First-principles data

Within PET-MAD-S 1.6 (machine-learned potential), MgZn₅S₂Se₂Te₂ (P1) is found to have an average volume per atom of 24.0 Å3/atom.

YTiPO (P4/nmm) was studied in HSE06 hybrid DFT, where its calculated VBM–CBM gap equals 0.00 eV.

Sc₂GeSe (R3̄m) (in the Sc₂GeS lattice) was studied in rev-vdW-DF2, where its calculated VBM–CBM gap equals 0.00 eV.

Within HSEsol, HfMoS3Te (P3m1) (+0.8% biaxial strain in the (0001) plane) is found to have a calculated VBM–CBM gap of 0.00 eV.

Within DFT (PBEsol), CaZrPd₂ (P4/mmm) (remark: doubtful) is found to have an average vF of 4.370 10⁵ m/s.

Within HSE06 hybrid DFT, ordered SnSe₀.₅Te₀.₅ (R3̄m) is found to have an average volume per atom of 29.6 Å3/atom.

Within DFT (PBEsol), SrMg₂PtIn (I4mm) is found to have an average DOS within approximately ±0.2 eV of the Fermi level of 0.532 states/eV per atom, a direction-averaged Drude plasma frequency of 5.575 eV, a ħω_p,ab of 5.389 eV, an intraband plasma frequency ωp (E ∥ c) of 5.930 eV, a mean ρ0 × λ over crystal directions of 12.19 10⁻¹⁶ Ω m² and a (ρλ)_ab of 12.38 10⁻¹⁶ Ω m².

Within HISS+SOC, CdHg₂ZnS₄ (Cm) (uniaxial strain ε = -1.5% along [100]) is found to have an average volume per atom of 23.5 Å3/atom.